r2SCAN on HSE06 geometries predicts that Ge_Ga–V_Ga in GaN (charge +1, spin 3/2, about C1 symmetry, nucleus: Ga with 4 N at 1.92 to 1.97 Å, 5.18 Å from the atom with the most spin) (remark: the ground state is unsure) has a ⁶⁹Ga nuclear quadrupole coupling eQV_zz/h of -9.78 MHz and a net spin within the atom's Voronoi cell of -0.006 electrons.